Calculated properties

Within PBEsol on HSE06 geometries, Va(Al) in θ-Al2O3 (charge -2, spin 1/2, on the Al site with 4 O at a mean 1.77 Å, about Cs symmetry, nucleus: Al with 6 O at 1.84 to 1.96 Å, part of the defect, 3.55 Å from the atom with the most spin) is found to have a ²⁷Al nuclear quadrupole coupling constant (NQCC) of 5.05 MHz and a ∫(ρ↑ − ρ↓) dV over the atom's Voronoi cell of 0.000 electrons.

Within PBEsol on HSE06 geometries, B(Al) in aluminum nitride AlN (charge +1, spin 1/2, about Cs symmetry, nucleus: Al with 4 N at 1.86 to 1.88 Å, 1.88 Å from the atom with the most spin, mean of 2 alike) (remark: the sign means little, as η is near 1) is found to have a ²⁷Al nuclear quadrupole coupling constant (NQCC) of -3.21 MHz.